| Crystal | Space group | Method | Calculated band gap [eV] |
|---|---|---|---|
| ordered Mg0.5Zn0.5Te | Pna21 | HSE06 | 2.74 |
| Ti2P4TeSe11 | P1 | r²SCANh | 1.84 |